DFT results

CaAg<sub>2</sub>Zn<sub>2</sub> (100) [I4/mmm], 4.1 Å thick film | DFT-HSE06 | vacuum work function 3.64 eV
Mg<sub>3</sub>Y<sub>3</sub>Pd<sub>2</sub>Au (10-10) [P-62m], 12.9 Å thick film | DFT-PBEsol | γ<sub>surf</sub> 1.26 J m⁻²